Computed values

CH2OH adsorbed on Rh(111) precovered with 1.3 acac per nm², 1.57 nm² cell, acac: acetylacetonate | rev-vdW-DF2 (remark: this method missed its lab check on clean surfaces; the clean surface's cell may differ in width) | coverage-induced change in adsorption energy from the clean surface (positive if weaker): -0.02 eV
gas-phase ion-pair formation e⁻ + Mo(CO)(NH3) → Mo(NH3)⁻ (as loosely held pieces) + CO⁺ + e⁻ | ωB97M-V//ωB97X-D3(BJ) (remark: not checked against measurements) | thermodynamic threshold energy at 0 K: 14.79 eV
ordered Ga0.25Al0.75P in No. 215, Si_Al defect, an ordered alloy | DFT-r2SCAN | Bader charge on Si for defect charge state q = +1: 2.04 e
θ-CuAl2(001) (Al-terminated)/WC-type TaN(0001) (Ta-terminated) CSL interface with Ru in place of Cu, one solute atom per 1.08 nm², matched at 3:15 surface cells, rotated by 15°, TaN strained by 0.1% and -3.7% | DFT-r2SCAN (remark: not checked against measurements; an idealized interface, with no sites tried inside the TaN; the host has moments that may be an artifact; the conductor would break within itself first; the fracture surfaces are metastable) | bulk-to-free-surface segregation energy of a substitutional solute, bulk CuAl2 to CuAl2 fracture surface (negative ⇒ segregation favoured): -0.86 eV
TaN in No. 187, self-supporting film (orientation (0001), thickness 1.3 nm), 9 atomic layers, both faces Ta-terminated, with 6.7 H atoms/nm² adsorbed in an ordered layer on the top face, 300 K, current along [1-100] | DFT-r2SCAN (remark: not checked against measurements; a slightly lower magnetic state may exist; for the clean film: magnetic here, unlike the bulk, perhaps spuriously; for the clean film: functionals differ widely on its moments; for the clean film: not relaxed again in its lowest spin state; for the clean film: another spin state competes) | ballistic conductance normalized to the clean-film value in the same crystallographic direction: 0.778
parallel bilayer of CdI2-type ZnCl2 on HfS2 sliding from AbC AbC to AbC BcA stacking, sites lettered from the bottom, anions in capitals, strained to a common lattice | optB86b-vdW (remark: not checked against measurements) | lattice constant a: 3.585 Å | change in electrostatic potential difference across the slab (vacuum above minus vacuum below): -29.6 mV | switchable 2D polarization (half the absolute change in out-of-plane dipole moment per unit area): 0.131 pC/m | peak shear stress τ_max, sliding from the AbC AbC stacking: 318 MPa
Pd at the coincidence interface of Cu(111) with two sheets of graphene, one solute atom per 0.66 nm², matched at 12:13 surface cells, rotated by 16.1°, graphene strained by -1.5% and -1.5% | r2SCAN+rVV10 (remark: the same calculation in r2SCAN missed its lab check; an idealized interface, with no sites tried inside the graphene) | effect of solute on work of separation, per solute atom, Rice-Wang (positive = cohesion-enhancing, negative = embrittling), Cu-side fracture surface carrying the solute: 0.06 eV | change in work of separation per unit area (solute on the Cu fracture surface): 0.01 J m⁻²
4H-SiC in P63mc, Cl on C's site next to Ti on Si's site, 4H polytype, charge -1, spin 1, on the quasi-cubic site of C and the quasi-cubic site of Si, about Cs symmetry, nucleus: Si with 4 C at 1.81 to 1.91 Å, 3.17 Å from the atom with the most spin, mean of 4 alike | PBEsol on HSE06 geometries | integrated spin magnetization in the atom's Voronoi volume: 0.016 electrons
Ge vacancy near the SiO2/Si0.75Ge0.25(001) interface (Si0.75Ge0.25 strained to Si), 4.7 Å into the Si0.75Ge0.25 from interface 2, at a site bonded to 1 Ge + 3 Si | HISS (remark: one site in one model; a nearby site is lower; a lower state of another sort isn't counted; the same calculation in HSE06 missed its lab check) | thermodynamic charge-state transition energy (+1/0) from the valence band top of Si0.75Ge0.25: 0.20 eV
third transition state in the aqueous cleavage of the Ti-O bond of TiF3-OSi(OH)3 (a cluster model of a silicate of Ti) by H2O2 (keeping its O-O bond), 3 further explicit waters, etchant at 1 mol/L, a path on which the metal first binds the new group; at this point: H transfer | B3LYP-D4/C-PCM | d(Ti–O) for the bond to the leaving group: 2.071 Å | modulus of the imaginary frequency ωi: 572 1/cm
the aqueous cleavage of the Sn-O bond of Sn(CH3)(OH)2-OSn(OH)2CH3 (a cluster model of a tin-oxo resist) by H3PO4, 3 further explicit waters, etchant at 1 mol/L, a path on which the metal first binds the new group | LC-ωPBE-D3(BJ)/SMD//B3LYP-D4 (remark: this method missed its lab check; the change with temperature is unreliable; a deeper minimum may come first, from which it would be higher; rough, as its top isn't a saddle; the metal has fewer neighbors than in many solids, so may react far more easily than its film; the metal may hold too few waters; ωB97M-V's barriers on metals are below measured ones; forms with a further bridge, which can be much lower, were left out) | log10 of the per-bond transition state theory rate in s⁻¹ at 160 °C in 1 M etchant: 9.8
cyclo[CH(CH3)CH2N(CH3)2SiHO]_ads → cyclo[CH(CH3)CH2N(CH3)2SiO]_ads + H_ads at the nickel (111) surface | harmonic transition-state theory on rev-vdW-DF2 (remark: this method missed its lab check on barriers) | log10(kf/s⁻¹) at 200 °C: 13.0 | log10(kf/s⁻¹) at 300 °C: 13.1 | log10(kf/s⁻¹) at 400 °C: 13.1 | log10 kb (s⁻¹ per site, unit coverages) at 300 °C: 10.0
O_3≡Si• defect near the SiO2/Si(001) interface (model 3), 3.6 Å into the amorphous SiO2 from interface 2, total charge 0, reaction: Si-H + H2O → Si-OH + H2 | HISS (remark: one path at one site in one model; an end point may not be fully relaxed; not checked against measurements) | energy of the reaction's starting structure, taking the isolated uncharged passivated site plus H2O in vacuum as zero: -0.17 eV | energy at the top of the reaction barrier, taking the isolated uncharged passivated site plus H2O in vacuum as zero: 1.52 eV | FS energy vs. lone neutral passivated center and H2O(g): -0.81 eV
amorphous In-Zn-O with In:Zn = 1:2, Zn atom (bonded to 4 O; 3.45 Å from the defect) at an O vacancy with one H 2.9 Å away (charge -1; as H on metal; the missing O was bonded to 1 In and 3 Zn; the metals nearest to the vacant site are Zn at 1.5 Å, Zn at 1.6 Å, Zn at 1.9 Å, In at 2.7 Å and In at 2.9 Å) | DFT-r2SCAN (remark: not checked against measurements; a learned potential made the glass; metals trap two of the electrons, and in HSE06 such forms are almost never as stable as charge +1; without the cell's charged background, about 0.2 eV higher per unit of positive charge; with the core hole its sign may differ) | Zn 1s BE shift (initial state only) vs. mean Zn BE of the defect-free film: -0.01 eV | defect-induced initial-state shift in the Zn 1s binding energy of the same atom: 0.15 eV
amorphous In-Zn oxide (In:Zn = 1:5), O atom (bonded to 4 Zn at 1.97 to 2.16 Å), defect-free, quenched sample 4 | r2SCAN with semicore states (remark: such values missed their lab check; a learned potential made the glass) | NQCC C_Q for ¹⁷O: -1.77 MHz
amorphous In-Ga-Zn oxide (In:Ga:Zn = 4:1:1), O atom (bonded to 3 In; 3.53 Å from the defect) at an O vacancy (charge 0; the missing O was bonded to 4 In; nearest metals In at 1.6 Å, In at 1.9 Å, In at 2.0 Å, In at 2.7 Å and In at 3.6 Å) | LAK on r2SCAN geometries (remark: such values missed their lab check; a learned potential made the glass) | NQCC C_Q for ¹⁷O: 3.25 MHz
reconstructed amorphous SiO2 with F, one impact of a neutral 25 eV Kr atom, incident along the normal, on a line that passes 0.56 Å from F 1.4 Å below the top and 0.92 Å from Si 2.3 Å below the top, slab at 0 K, depths below the host's highest atom, negative above it | r2SCAN molecular dynamics (remark: the total energy wasn't well conserved; one trajectory, not a mean; a learned potential made the glass) | instantaneous projectile kinetic energy (t = 1.3 fs): 25.02 eV | instantaneous projectile kinetic energy (t = 9.8 fs): 24.86 eV | instantaneous projectile kinetic energy (t = 18.5 fs): 23.13 eV | instantaneous projectile kinetic energy (t = 28 fs): 15.40 eV | instantaneous projectile kinetic energy (t = 41.2 fs): 8.45 eV | instantaneous projectile kinetic energy (t = 57.6 fs): 4.65 eV
two H at a single O vacancy site in amorphous In Ga Zn oxide with In, Ga and Zn in the atomic ratio 3:1:2 | HISS (remark: a learned potential made the glass; not checked against measurements) | standard deviation of the ε(+2/0) transition level across defect sites: 0.20 eV
gas-phase oxidative addition of CH4 to MoI4 to form MoH(CH3)I4 | ωB97X-D3(BJ) | singlet TS entropy relative to isolated reactants (T = 298 K, p = 1 bar): -139.4 J/(mol K) | vibrational zero-point component of Δ‡H on the singlet PES referenced to the separated reactants: -0.4 kJ/mol
the gas-phase dissociative electron attachment e⁻ + RuCpEt → RuCp + C2H5⁻ | CCSD(T)//ωB97X-D3(BJ) (remark: not checked against measurements; some of this molecule's thresholds have a large triples correction) | thermodynamic threshold energy at 0 K: 3.53 eV
WCl5 adsorbed at the bare (0001) face of β-Si3N4, coverage 0.67 per nm², intact | ωB97M-V//r2SCAN+rVV10 (remark: not checked against measurements; partly dissociated, with a bond stretched by over 18%; the surface is metastable, as it has a lower form) | ΔE_ads (negative means binding): -5.26 eV
the fifth transition state in the aqueous cleavage of the Si-O bond of Si(OH)3-OSi(CH3)3 (a cluster model of a silylated oxide or low-k film) by H3PO4, 3 further explicit waters, etchant at 1 mol/L, associative path; at this point: Si-O breaks | B3LYP-D4/C-PCM | d(Si–O) for the bond to the leaving group: 2.246 Å | modulus of the imaginary frequency ωi: 118 1/cm
thermal ALD of CuAl on Al/Cu-terminated η2-CuAl(001) (axes b < c < a) from [CuI]3, then Al(CH3)2Cl, then H2, doses: 10 Pa for 2 s then 100 Pa for 10 s then 100 Pa for 10 s, with 5 s purges | a mean-field microkinetic model on rev-vdW-DF2 (worse than guessing on published processes) (remark: this model missed its lab check; growth may be false or begin too cold, as the functionals may put it too far downhill; growth from the precursor alone may be false; saturation is unsure, as dense layers rebuild the surface; by-products leave only because the model's crowding weakens their binding; unlimited, CVD-like growth from an endless supply of gas, off the film's composition, with solid C favoured; growth may be false, as a reactant would probably just condense) | net Al GPC at 100 °C: 0.00 atoms/nm² | net Cu GPC at 100 °C: 0.44 atoms/nm²
Ti2CN in No. 141, migration of the Hf_Ti–V_Ti pair, an ordered alloy | PBEsol on r2SCAN geometries (remark: not checked against measurements) | Eb(solute–vacancy), with Eb > 0 for attraction: 0.15 eV
non-crystalline In–Ga–Zn oxide with [In]:[Ga]:[Zn] = 2:1:2, O atom (bonded to 1 In and 3 Zn at 1.89 to 2.18 Å), defect-free, quenched sample 7 | r2SCAN with semicore states (remark: such values missed their lab check; a learned potential made the glass; the sign means little, as η is near 1) | NQCC C_Q for ¹⁷O: -1.71 MHz
amorphous Ga-Zn-O with Ga:Zn = 5:1, Ga atom (neighbours O at 1.84, 1.89 and 1.92 Å; H at 1.52 Å; nearest metal Zn at 2.87 Å; 1.52 Å from the defect) at an O vacancy holding two H (charge 0; as two H on metals; the missing O was bonded to 3 Ga; nearest metals Ga at 1.9 Å, Ga at 2.1 Å, Ga at 2.6 Å, Ga at 3.0 Å and Ga at 3.4 Å) | LAK on r2SCAN geometries (remark: such values missed their lab check; a learned potential made the glass) | NQCC C_Q for Ga-71: -28.7 MHz | ηQ: 0.52
CuAu-I ordered InGaAs2 in P-4m2, Pd on Ga's site, In and Ga in alternate (001) planes (the real alloy is mostly random), charge +1, atom: In with 4 As at 2.63 to 2.67 Å, 4.0 Å from the defect | PBEsol ΔSCF on r2SCAN geometries (remark: such values missed their lab check, which had only other elements; one k-point can split like atoms by about 0.3 eV) | change in indium 3d binding energy from its perfect-crystal value: 0.09 eV
the reaction Zr(CH3O)* + H* → Zr* + CH3OH* on Si-terminated ZrSi2(021) (axes c < a < b) | harmonic transition-state theory on RPBE//rev-vdW-DF2 (remark: the path's real top is probably higher; only an estimate, as no saddle converged) | common logarithm of the rate constant of the forward reaction in s⁻¹ per site, at 200 °C and unit coverages: -11.1 | common logarithm of the rate constant of the forward reaction in s⁻¹ per site, at 300 °C and unit coverages: -6.9 | common logarithm of the rate constant of the forward reaction in s⁻¹ per site, at 400 °C and unit coverages: -4.0 | log10 kb (s⁻¹ per site, unit coverages) at 300 °C: 13.1
non-crystalline In–Ga–Zn oxide with [In]:[Ga]:[Zn] = 2:3:1, Ga atom (neighbours O at 1.84, 1.87, 1.88 and 1.88 Å; nearest metal Ga at 3.23 Å; 4.31 Å from the defect) at an O vacancy with one H 4.0 Å away (charge 0; as H on metal; the missing O was bonded to 2 In and 2 Ga; the metals nearest to the vacant site are In at 1.7 Å, Zn at 1.8 Å, Ga at 2.2 Å, Ga at 3.2 Å and Ga at 3.6 Å) | DFT-r2SCAN (remark: a learned potential made the glass; it may ionize in a larger cell; this form is never the stable one in HSE06) | s-projected atomic spin population (PAW sphere): 0.006 electrons | p-electron spin moment of the atom within its PAW sphere: 0.004 electrons | d component of the site-projected spin magnetisation (PAW sphere): 0.001 electrons
clean (111)-oriented copper surface, one impact of a neutral 25 eV F atom, incident along the normal, on a line that passes 0.71 Å from Cu at the top and 1.90 Å from Cu at the top, slab at 0 K, at the moment of the greatest force on the projectile | r2SCAN molecular dynamics (remark: one trajectory, not a mean) | force acting on the projectile: 73.0 eV/Å | nearest-neighbour projectile–Cu separation dNN: 1.17 Å | projectile depth coordinate measured from the host's highest atom (positive into the solid): -0.81 Å | kinetic energy of the projectile: 11.50 eV
amorphous In-Ga-Zn oxide (In:Ga:Zn = 5:1:6), O atom (bonded to 2 In and 1 Ga; 1.58 Å from the defect) at interstitial H (charge +1; as a hydroxyl; nearest metals Zn at 2.4 Å, Zn at 2.4 Å, In at 2.6 Å, Ga at 2.7 Å and In at 2.9 Å) | DFT-r2SCAN (remark: not checked against measurements; a learned potential made the glass; without the cell's charged background, about 0.2 eV higher per unit of positive charge; with the core hole its sign may differ) | O 1s BE shift (initial state only) vs. mean O BE of the defect-free film: 0.72 eV | defect-induced initial-state shift in the O 1s binding energy of the same atom: 0.43 eV
bare CoSi2(111), ending in a Si-Co-Si trilayer, ordered monolayer of the thiol C6H6S (R-SH → RS* + ½ H2, R = phenyl), 4.1 molecules per nm², 2 per cell | rev-vdW-DF2 (remark: not checked against measurements) | reaction energy per molecule relative to the uncoated surface and gas-phase molecules (negative = favorable): -1.49 eV | area-normalised energy of reaction between the uncoated substrate and the vapour (negative when exothermic): -6.1 eV/nm² | substrate workfunction (WF) before SAM deposition: 5.30 eV